{"formula": "bare RuAl(110)", "case": "Br atom (bonded to Ti, and to Ru of the surface; one of 4 alike) of intact adsorbed TiBr4, coverage 1.00 per nm²", "xc": "PBEsol ΔSCF on r²SCAN+rVV10 geometries", "remark": "not checked against measurements; partly dissociated, with a bond stretched by over 18%; at best metastable, as a reacted form is lower", "core-level Br 3d5/2 binding-energy shift (relative to Br bonded to Ti in gaseous TiBr4, after adding the adsorbate-free surface's work function) [eV]": -2.28}
{"formula": "bare α-Al2O3(0001)", "case": "Br atom (bonded to Al of the surface) of reacted SiBr4 (split into Br3Si (on Al and O) and Br (on Al)), coverage 0.73 per nm²", "xc": "PBEsol ΔSCF on r²SCAN+rVV10 geometries", "remark": "not checked against measurements; other products may be lower", "core-level Br 3d5/2 binding-energy shift (relative to Br bonded to Si in gaseous SiBr4) [eV]": -3.32}
{"formula": "amorphous Si₃N₄ (NH₂: 4.3 nm⁻², NH: 4.3 nm⁻²)", "case": "Br atom (no bond to the surface; accepting 3 H bonds from N) of reacted HBr (split into Br (with no bond to the surface) and H (on N)), at a coverage of 0.86/nm²", "xc": "r²SCAN ΔSCF on r²SCAN+rVV10 geometries", "remark": "not checked against measurements; one small patch, and a learned potential made the glass; the surface is metastable, as it has a lower form; other products may be lower", "core-level Br 3d5/2 binding-energy shift (relative to Br bonded to H in gaseous HBr) [eV]": -6.03, "initial-state part of the Br 3d5/2 shift (relative to Br bonded to H in gaseous HBr) [eV]": -3.83, "final-state (screening) part of the Br 3d5/2 shift (relative to Br bonded to H in gaseous HBr) [eV]": -2.20}
{"formula": "hydroxylated (-111) face of monoclinic-phase HfO₂ bearing 2.3 terminal and 2.3 bridging OH groups per square nanometer", "case": "Br atom (in Br3Hf; bonded to Hf) of the adsorbed product of the step O-H* + HfBr4 → O-HfBr3* + HBr, at a coverage of 0.76/nm²", "xc": "PBEsol ΔSCF on r²SCAN+rVV10 geometries", "remark": "not checked against measurements; the product may have lower forms", "core-level Br 3d5/2 binding-energy shift (relative to Br bonded to Hf in gaseous HfBr4) [eV]": -2.18}
{"formula": "α-cristobalite SiO₂(101) surface with 4.9 single silanol groups per nm²", "case": "Br atom (in Br2HHfO; bonded to Hf; one of 2 alike) of the adsorbed product of the step O-HfBr3* + H2O → O-HfBr2(OH)* + HBr (earlier: HfBr4 binds at O-H and loses Br as HBr), at a coverage of 0.61/nm²", "xc": "HSE06 ΔSCF on r²SCAN+rVV10 geometries", "remark": "not checked against measurements; the product may have lower forms", "core-level Br 3d5/2 binding-energy shift (relative to Br bonded to Hf in gaseous HfBr4) [eV]": -1.67}
{"formula": "clean Cu(111)", "case": "Br atom (bonded to Hf, and to 2 Cu of the surface; one of 2 alike) of intact adsorbed HfBr4, at a coverage of 1.14/nm²", "xc": "RPBE ΔSCF on r²SCAN+rVV10 geometries", "remark": "not checked against measurements", "core-level Br 3d5/2 binding-energy shift (relative to Br bonded to Hf in gaseous HfBr4, after adding the adsorbate-free surface's work function) [eV]": -2.39}
{"formula": "Ru(0001)-p(2×2)-O (θ = 1/4, hcp sites)", "case": "Br atom (bonded to Hf) of intact adsorbed HfBr4, at a coverage of 0.99/nm²", "xc": "r²SCAN ΔSCF on r²SCAN+rVV10 geometries", "remark": "not checked against measurements; partly dissociated, with a bond stretched by over 18%; a bond of the surface opens", "core-level Br 3d5/2 binding-energy shift (relative to Br bonded to Hf in gaseous HfBr4, after adding the adsorbate-free surface's work function) [eV]": -2.22, "initial-state part of the Br 3d5/2 shift (relative to Br bonded to Hf in gaseous HfBr4, after adding the adsorbate-free surface's work function) [eV]": -0.45, "final-state (screening) part of the Br 3d5/2 shift (relative to Br bonded to Hf in gaseous HfBr4, after adding the adsorbate-free surface's work function) [eV]": -1.77}
{"formula": "bare Mo(110)", "case": "Br atom (bonded to H, and to 2 Mo of the surface) of intact adsorbed HBr, coverage 0.89 per nm²", "xc": "PBEsol ΔSCF on r²SCAN+rVV10 geometries", "remark": "not checked against measurements; at best metastable, as a reacted form is lower", "core-level Br 3d5/2 binding-energy shift (relative to Br bonded to H in gaseous HBr, after adding the adsorbate-free surface's work function) [eV]": -1.66}